Computed values

| compound | space group | case | theory | isotropic HFCC for ¹³C [MHz] | dipolar ¹³C hyperfine coupling constant T (A∥ = a_iso + 2T) [MHz] | spin-up minus spin-down electron count in the atom's Voronoi cell [electrons] |
|---|---|---|---|---|---|---|
| C | Fd-3m | Ge on C's site next to S on C's site, charge -1, spin 1/2, about Cs symmetry, nucleus: C with 4 C at 1.51 to 1.59 Å, 4.17 Å from the atom with the most spin, mean of 2 alike | PBEsol on HSE06 geometries | 23.3 | -0.30 | 0.014 |
| 3C-SiC | F-43m | Co on Si's site, 3C polytype, charge -2, spin 3/2, about Td symmetry, nucleus: C with 4 Si at 1.88 to 1.89 Å, 5.66 Å from the atom with the most spin, mean of 4 alike | DD-PBE0 on HSE06 geometries | 0.62 | 0.08 | 0.001 |